Calculated properties

According to GGA-PBE, Fe3Si [Fm-3m] has a lowest ω_opt(Γ) (< 0 if imaginary) of 256.3 1/cm.

At the MACE-MPA-0 (machine-learned potential) level, orthorhombic NbCrLiO₄ [Imma] (remark: doubtful: it relaxed to a cell whose proportions differ from the given one's by over 8%) shows a lowest ω_opt(Γ) (< 0 if imaginary) of -79.75 1/cm.

According to PBE+D3(BJ), CdCl2-type NiCl2 [R-3m] (-4.5% biaxial strain in the (0001) plane, other dimensions held) has a lowest ω_opt(Γ) (< 0 if imaginary) of 177.2 1/cm.

According to GGA-PBE, trigonal ordered Mg₀.₅Zn₀.₅O [P3m1] has a lowest ω_opt(Γ) (< 0 if imaginary) of 129.8 1/cm and a mean clamped-ion dielectric constant of 3.765.

According to MACE-MPA-0+D3(BJ) (machine-learned potential), Zr3GeO8 [Amm2] has a lowest ω_opt(Γ) (< 0 if imaginary) of -36.95 1/cm.

At the PBE+D3(BJ) level, K2Se3 [Cmc21] (-3% biaxial strain in the (010) plane) shows a lowest ω_opt(Γ) (< 0 if imaginary) of 53.80 1/cm.

At the SevenNet-0 (machine-learned potential) level, tetragonal sodium lanthanum titanate (NaLaTi₂O₆) [P4/mmm] shows a lowest ω_opt(Γ) (< 0 if imaginary) of -72.75 1/cm.

At the GGA-PBE level, tetragonal ordered Hg₀.₅Zn₀.₅Te [P4̄m2] (ε_[001] = -1.5%, uniaxial) shows a lowest ω_opt(Γ) (< 0 if imaginary) of 29.19 1/cm.

According to PET-OMAD-S (machine-learned potential), cubic Ta₃HfC₄ [Pm3̄m] (pressure: 5 GPa) has a lowest ω_opt(Γ) (< 0 if imaginary) of 122.2 1/cm.

According to PET-MAD-S 1.6 (machine-learned potential), orthorhombic Bi₂HfSrSb₂ [Aem2] has a lowest ω_opt(Γ) (< 0 if imaginary) of -120.3 1/cm.

At the MACE-MPA-0 (machine-learned potential) level, hexagonal ordered Pt₂Ge₀.₅Si₀.₅ [P6̄] shows a lowest ω_opt(Γ) (< 0 if imaginary) of -42.16 1/cm.

According to RPBE, a sheet of cadmium difluoride (CdF₂) (+1.6% uniaxial strain along the shortest lattice vector) has a lowest ω_opt(Γ) (< 0 if imaginary) of 228.2 1/cm.